Computed values

amorphous SiO2 with 4.1 OH per nm², band of the skeletal bend at Si bonded to C and three O (mixed with the symmetric Si-O stretch of O bonded to two Si; the higher in wavenumber of 2 such; one mode per cell) at the reacting site after the step O-H* + SiPh(OMe)3 → O-SiPh(OMe)2* + MeOH, 1.5 nm² cell
functional: r²SCAN+rVV10
remark: one small patch, and a learned potential made the glass; the product may have lower forms; less sure, as it couples to atoms that were held
share of the named motion in the band: 19 %